TASK predicts that oxygen vacancy near the Al2SiO5/GaN(0001) interface (2.5 Å into amorphous Al2SiO5 from interface 2 (N face, (000-1), of GaN against Al2SiO5), site bonded to 1 Al + 1 Si) (remark: one site in one model; a metastable level in HSE06; not converged with the cell's size; the same calculation in HSE06 missed its lab check) has a defect transition level (+1/0) above EV of GaN of 1.79 eV.